We ran r2SCAN+rVV10 on PaSbSe4 (C2/m, monoclinic) and found that its layer electron affinity is 4.88 eV, its layer thickness between outermost nuclei is 3.05 Å, its layer strain when freed is 0.0 %, its layer spacing in the crystal is 6.09 Å and its shortest contact between layers is 3.81 Å.
When Be vacancy in Cd3BeS4 (I-42m) is calculated with HSE06, the transition level above valence band (+4/+2) is 0.00 eV, the transition level below conduction band (+4/+2) is 2.70 eV, the transition level above valence band (+2/0) is 0.69 eV, the transition level below conduction band (+2/0) is 2.01 eV, the transition level above valence band (0/-2) is 1.30 eV and the transition level below conduction band (0/-2) is 1.40 eV.
We ran r2SCAN on the (0001) surface of BaAl(BO3)F2 (P-62c, hexagonal) (terminated by AlBO3 over F, from the bulk band edges) and found that its ionization energy is 8.07 eV.
We ran r2SCAN on the (211) surface of Ba4Si23 (Pm-3n, cubic) (terminated by half a plane of Si over BaSi3 and, on the other side, terminated by half a plane of Si over Si and Ba2Si3) and found that its mean surface energy is 0.56 J/m² and its mean tensile surface stress averaged over directions is 1.1 N/m.
We ran PBE0 on a complex of interstitial oxygen and substitutional tantalum on the zirconium site in monoclinic ZrO2 (remark: Ta_Zr–O_i(-2) is lower with its parts further apart) and found that its transition level above valence band (-1/-2) is 5.32 eV.
We ran r2SCAN with HSE06 band edges on carbon at an interstitial site in alpha-Si3N4 (P31c, trigonal) and found that its zero phonon line (electron capture at charge -1) is 3.11 eV, its relaxation energy (electron capture at charge -1) is 1.88 eV, its emission peak if radiative (electron capture at charge -1) is 1.23 eV and its emission width at 300 K (electron capture at charge -1) is 0.92 eV.
When a silicon-site vacancy in 15R-SiC (R3m, rhombohedral) (position 3a, x/a = 0, y/b = 0, z/c = 0.27) is calculated with r2SCAN with HSE06 band edges, the transition level above valence band (+2/+1) is 1.39 eV, the transition level above valence band (-1/-2) is 2.61 eV and the transition level below conduction band (-1/-2) is 0.25 eV.
We ran r2SCAN+rVV10 on the (100) surface of PdTe5 (P2/m, monoclinic) (terminated by Te over Te and PdTe) and found that its surface energy is 0.44 J/m2.
When the (101) surface of HgBeTe2 (I-42d, tetragonal) (terminated by half a plane of Hg over Te, from the bulk band edges) is calculated with r2SCAN+rVV10, the ionization energy is 5.29 eV.
When N on Se's site in BaHgSe2 (Pmc21) (site 2b at 0.5 0.02 0.28) is calculated with r2SCAN+rVV10 with HSE06 band edges, the emission width at 300 K (electron capture at charge 0) is 0.37 eV.
When F on O's site in Ba4AgAuO6 (Cmcm) (site 8g at 0.16 0.4 0.25) is calculated with HSE06 (remark: further charges may be stable), the transition level above valence band (+1/0) is 2.24 eV and the transition level below conduction band (+1/0) is 0.83 eV.
We ran r2SCAN on the (100) surface of orthorhombic LiTiO(PO4) (terminated by O over O, Ti, O2P and O, from the bulk band edges) and found that its ionization energy is 10.68 eV.
We ran r2SCAN with HSE06 band edges on substitutional carbon on the antimony site in half-Heusler ScPtSb and found that its transition level above valence band (0/-1) is 0.02 eV and its transition level below conduction band (0/-1) is 0.92 eV.
We ran r2SCAN with HSE06 band edges on substitutional nitrogen on the oxygen site in K2SrP4O12 (I-4, tetragonal) (8g site at (0.05, 0.8, 0.57), under growth conditions most favorable to the defect) and found that its formation energy with Fermi level in mid gap is 1.23 eV.
We ran r2SCAN on the (001) surface of BaCu2S2 (Pnma, orthorhombic) (terminated by CuS over Cu) and found that its empty surface states below conduction bottom is 0.23 eV and its tensile surface stress averaged over directions is 0.8 N/m.
We ran r2SCAN+rVV10 on a randomly mixed alloy of La0.5Pb0.5Te (Fm-3m, cubic) (remark: The cell didn't keep the structure that is given, since its atoms moved up to 1.4 Å from their sites, so its values are those of a distorted form) and found that its mean lengths of the given structures bonds (Pb–Te) is 3.39 Å and its mean lengths of the given structures bonds (La–Te) is 3.31 Å.
When dilute-limit Ta incorporation in hexagonal Mn3Sn (P6_3/mmc, hexagonal) is calculated with r2SCAN (remark: it replaces Mn), the heat of solution at saturation is 0.43 eV, the change of volume is 1.0 Å³ per solute atom and the solute moment is 0.6 μB.
We ran r2SCAN with HSE06 band edges on substitutional samarium on the strontium site in Li4SrP2 (R-3m, rhombohedral) (at the defect's most favorable μ limit) and found that its formation energy with Fermi level at valence band top (charge +1) is -0.96 eV and its formation energy with Fermi level at valence band top (charge 0) is 0.67 eV.
We ran r2SCAN on the (110) surface of V6CoGa (Pm-3, cubic) (terminated by 2 V over 2 V and 2 V) and found that its work function is 3.89 eV.
We ran r2SCAN with HSE06 band edges on substitutional scandium on the tantalum site in B-Ta2O5 (remark: further charges may be stable) and found that its transition level above valence band (0/-1) is 0.93 eV, its transition level below conduction band (0/-1) is 3.76 eV, its transition level above valence band (-1/-2) is 1.15 eV and its transition level below conduction band (-1/-2) is 3.54 eV.
We ran HSE06 on S on Si's site next to Se on Si's site in diamond cubic Si (Fd-3m) (remark: shallow levels aren't counted) and found that its highest stable charge is 2 e and its lowest stable charge is 0 e.
When dilute-limit Ge incorporation in Ru9Zn7Sb8 (Fm-3m, cubic) is calculated with r2SCAN (remark: it replaces Zn; with a chemical potential of -0.28 eV for the replaced atom), the heat of solution from its element is -0.81 eV.
We ran r2SCAN+rVV10 on the (0001) surface of NiGa2Se4 (P-3m1, trigonal) (terminated by Se over Ga) and found that its cleavage energy is 16.7 meV/Å² and its tensile surface stress averaged over directions is 0.0 N/m.
We ran r2SCAN on the (001) surface of Nb3SiC (Cmcm) (ending in Nb over C and, on the other side, ending in NbSi over Nb) and found that its mean surface energy is 2.60 J/m² and its mean tensile surface stress averaged over directions is 2.8 N/m.